Calculated properties

r2SCAN run on Ga5Al3Sb8 in R3m (remark: without LO-TO splitting) finished: highest phonon wavenumber at q = 0 (without LO–TO splitting) = 330 cm-1